Crystal & Symmetry & Theory & Formation energy from the elements [eV/atom] \\
\hline
Ge5 La3 & P$\bar{6}$2c & r²SCAN & -0.85 \\
Al4 Ra1 Rh1 & Cmcm & r²SCAN & -0.29 \\
Zr2ZnGa5 & I4/mmm & r²SCAN & -0.51 \\
L21 Ni$_{2}$ZnGe & - & r²SCAN & -0.21 \\